Compound	Functional	Remark	Log10 of the desorption rate constant in s⁻¹ (200 °C)	Log10 of the desorption rate constant in s⁻¹ (300 °C)	Log10 of the desorption rate constant in s⁻¹ (400 °C)
SiF2I2 on the Ni/Si-terminated NiSi(010) surface (b < a < c setting)	detailed balance with unit sticking on rev-vdW-DF2	this method missed its lab check on binding energies	10.7	11.7	12.3